Calculated properties

r²SCAN predicts that a silicon substitutional on gallium (SiGa) in Al5GaP4As2 [P3m1] (site fraction 1/4) has a unit-cell parameter a of 3.918 Å, a c-axis length of 19.12 Å, an average of the 4 shortest interatomic distances from the doping site of 2.359 Å and a lattice volume change on a per-atom basis of -0.452 %. r2SCAN+rVV10 gives a niobium substitutional on platinum (NbPt) in 1T-PtS2 [P-3m1] (site fraction 1/9) a cell spin magnetic moment of 1 μ_B and a maximum local spin moment of 0.479 μ_B. r²SCAN gives a neutral tantalum vacancy (VTa) in hafnium tantalum carbide HfTa2C2 [Immm] (supercell size: 35 atoms) an electronic density of states near the Fermi level (within about 0.4 eV) of 0.327 states/eV per atom. HSE12 predicts that a (100) slab of intermetallic MgPt5Al2 [I4/mmm] (6.0 Å slab) has a theoretical band gap of 0.00 eV. LDA predicts that a (100) slab of TlHF2 [I4/mcm] (8.8 Å slab) has a theoretical minimum direct band gap of 3.680 eV. r2SCAN+D4 predicts that chalcopyrite CdSiAs2 (remark: doubtful: it includes the strain energy of another functional's geometry) has an E_f of -0.19 eV/atom. When CdSiAs2 (I-42d) is measured, the formation enthalpy is -74.5 kJ/mol. WC gives the potassium indium sulfide KInS2 [Pna21] (remark: doubtful: it includes the strain energy of another functional's geometry) an E_f of -1.01 eV/atom. GGA-PBEsol predicts that a neutral Sc vacancy (site 1 of 3) in Sc3GaAl2N6 [Pm] (24-atom cell) (remark: doubtful) has a cell spin magnetic moment of 0.192 μ_B and a maximum local spin moment of 0.124 μ_B. r²SCAN predicts that a neutral calcium-on-aluminum antisite (CaAl) (site 2 of 4) in ordered Ba0.25Ca0.75Al2 [P3m1] (vs. pure elements, 36 atoms/cell) has a formation energy E_f of 0.81 eV. PBEsol+D3(BJ) gives the (001) surface of β-PbO2 [P42/mnm] (8.5 Å film) (remark: doubtful: it includes the strain energy of another functional's geometry) a surface energy of 1.62 J m⁻². r²SCAN predicts that intermetallic HfPdCu [P4/mmm] has a V/N of 15.9 Å3/atom. HISS gives a (010) slab of nickel germanide Ni5Ge [Cmmm] (20.7 Å slab) (remark: doubtful: the cells may be in different spin or electronic states, so their differences needn't come from the stated change) an electronic density of states near the Fermi level (within about 0.2 eV) of 0.233 states/eV per atom, a near-EF spin polarization of -5.06 % and a maximum local spin moment of 0.908 μ_B. BEEF-vdW predicts that Fe substituting for Co (7-fold site) in Ta4Co5Sb5 [I-4] (1 in 10) has a theoretical energy gap between occupied and unoccupied states of 0.378 eV. GGA-PBEsol gives Be2SrPAs [I4mm] a lowest zone-center optical phonon frequency (negative if imaginary) of 96.52 cm-1. GGA-PBEsol gives a (100) slab of magnesium gold gallium selenide Mg2AuGaSe4 [I-42m] (11.9 Å slab) an EA of 4.94 eV. TASK gives a (001) slab of ScAsSe [Pnma] (13.6 Å slab) an E_vac − E_VBM of 4.69 eV.